Computed values

crystal, system, theory, C–S distance [Å], distance from central C to ligand H [Å], hydrogen–carbon–hydrogen angle [degrees], angle subtended at C by H and S [degrees]
gaseous H2CS⁻, "doublet, anion of: thioformaldehyde", ωB97X-D3(BJ), 1.703, 1.089, 117, 122